Calculated properties

formula	symmetry	system	theory	remark	result	experimental value
cubic RbAlO2 (rubidium aluminate)	#227	(110) plane strained biaxially by +1.5%	GGA-PBE	doubtful	hole effective mass (harmonic mean over directions) 1.545 m₀; E_strain 4.110 meV atom⁻¹	-
HfSnO4	P4/mmm	-	r²SCAN	-	hole effective mass (harmonic mean over directions) 0.898 m₀	-
rhombohedral CuAlTi2O6	#146	-	rev-vdW-DF2	doubtful	hole effective mass (harmonic mean over directions) 4.305 m₀	-
tetragonal Ga6P5As	#115	uniaxial strain ε = -0.5% along [100]	GLLB-SC	-	hole effective mass (harmonic mean over directions) 0.228 m₀	-
brookite titanium dioxide	-	(001) plane strained biaxially by +1%	LAK	-	hole effective mass (harmonic mean over directions) 1.540 m₀	unstrained TiO2 (anatase, I41/amd): hole mass 0.8 m_e (298 K)
monoclinic HfZr2TiO8	#3	pressure: 6 GPa	GGA-PBE	doubtful	hole effective mass (harmonic mean over directions) 2.598 m₀	-
trigonal ordered In0.25Ga0.75N	#156	-	WC	-	hole effective mass (harmonic mean over directions) 0.384 m₀	-
B1 magnesium oxide	-	uniaxial strain ε = +3% along [111]	PBEsol+D3(BJ)	-	hole effective mass (harmonic mean over directions) 0.843 m₀; E_strain 8.759 meV atom⁻¹; uniaxial tensile stress (negative in compression) 10.10 GPa	-
monoclinic In6P5As	#8	-	GGA-PBEsol	-	hole effective mass (harmonic mean over directions) 0.088 m₀	-
hexagonal lutetium oxide	-	-	GGA-PBEsol	-	hole effective mass (harmonic mean over directions) 0.842 m₀	-
SnWO5	Pm	+4.5% shear strain between [001] and [010]	GGA-PBEsol	doubtful	hole effective mass (harmonic mean over directions) 2.165 m₀	-
tetragonal PbSnO2	#99	uniaxial strain ε = -2% along [001]	PBE+D3(BJ)	-	hole effective mass (harmonic mean over directions) 2.056 m₀; E_strain 1.001 meV atom⁻¹; uniaxial tensile stress (negative in compression) -0.623 GPa	-